Calculated properties

Within r²SCAN+U, beta-Mn2V2O7 in C2/m is found to have a magnetic moment of 0.9 μB per atom.

V<sub>2</sub>O<sub>3</sub>(SO<sub>4</sub>)<sub>2</sub> in C2/c, No. 15 was studied in r²SCAN+rVV10, where its magnetic moment equals 0.0 μB per atom.

CrB<sub>4</sub> in Im-3m, No. 229 was studied in r2SCAN, where its magnetic moment equals 0.0 μB per atom.

CaAl2O(BO3)2 in R-3c was studied in r2SCAN, where its magnetic moment equals 0.0 μB per atom.

Within r2SCAN, Ca2RuH6 in Fm-3m is found to have a magnetic moment of 0.0 μB per atom.

Within r2SCAN, Mn<sub>3</sub>Co<sub>4</sub>Si in I4/mmm, No. 139 is found to have a magnetic moment of 1.6 μB per atom.

Within r2SCAN, Cu<sub>2</sub>S in P4<sub>3</sub>2<sub>1</sub>2, No. 96 is found to have a magnetic moment of 0.0 μB per atom.

Tl4Ni7(PO4)6 in Cm was studied in r²SCAN+U+rVV10, where its magnetic moment equals 0.0 μB per atom.

CaYNi in Cmcm, No. 63 was studied in r2SCAN, where its magnetic moment equals 0.0 μB per atom.

Within r²SCAN+rVV10, CdGaAlS<sub>4</sub> in I-4, No. 82 is found to have a magnetic moment of 0.0 μB per atom.

K<sub>6</sub>SrBr<sub>8</sub> in Fm-3m, No. 225 was studied in r2SCAN, where its magnetic moment equals 0.0 μB per atom.

CaWO<sub>4</sub> in I4<sub>1</sub>/a, No. 88 was studied in r²SCAN+U, where its magnetic moment equals 0.0 μB per atom.